Calculations on chalcopyrite copper aluminum disulfide(110) (9.4 Å film) with DFT (PBEsol) (remark: doubtful: it includes the strain energy of another functional's geometry) yield an E_surf of 0.59 J/m^2.